DFT results

Formula; Space group; System; lab value; Method; Formation energy per atom [eV/atom]
Ge₃MoN₃; P6̄2m; -; -; r2SCAN meta-GGA; -0.09
KSr₂Ni₂O₆; C2/c; -; -; r2SCAN+U; -1.83
Ti5NiSn2; I4/mcm; -; -; DFT (PBEsol); -0.39
Pr₂Co₂O₇; Fd3̄m; -; -; r2SCAN+U; -2.08
LaYNi₂Te₅; P2₁/m; -; -; r2SCAN+rVV10; -1.02
ScHg₂Sn; Cmcm; -; -; r2SCAN+rVV10; -0.30
IrO2; P42/mnm; -; formation enthalpy = -250 kJ/mol; r2SCAN meta-GGA; -0.95
LaRuSiO5; P21; -; -; r2SCAN meta-GGA; -2.62
ScGaTe₂Se; P2₁/c; -; -; r2SCAN+rVV10; -1.06
Hf₂Ir₆B; Fm3̄m; -; -; r2SCAN meta-GGA; -0.92
BaNiO2; P4/nmm; -; -; r2SCAN+U; -2.02
PbTiO₃; P2/c; -; PbTiO3 (distorted CaTiO3 type, P4mm): formation enthalpy = -286.5 kcal/mol (298 K); r2SCAN meta-GGA; -2.49
Ba₂ScSi₂O₇Br; P4bm; -; -; HSE06 hybrid DFT; -3.10
Nb₅N₂; P1̄; -; -; r2SCAN meta-GGA; -0.89
Cu₂TlAs; I4̄2d; -; -; r2SCAN+rVV10; 0.19
CuGaMoO₅; Pca2₁; -; -; r2SCAN meta-GGA; -1.76
Na₁₀CaIn₈TiS₂₀; P2; -; -; HSE06 hybrid DFT; -1.10
PtV₄N₃; P6₃/mmc; treated as non-magnetic; -; r2SCAN meta-GGA; -1.03
W₅AuBi; Pm; -; -; r2SCAN meta-GGA; 0.05
Co2RhSi; P-3m1; -; -; r2SCAN meta-GGA; -0.43
Th4Ir7Cu; R-3m; -; -; r2SCAN meta-GGA; -0.81
ZrSiSe₄; P2₁/c; -; -; r2SCAN+rVV10; -1.02
Y₃NiHfN₅; P2₁/c; -; -; r2SCAN meta-GGA; -1.63
Mn₂Be; I4/mcm; -; -; DFT (PBEsol); -0.08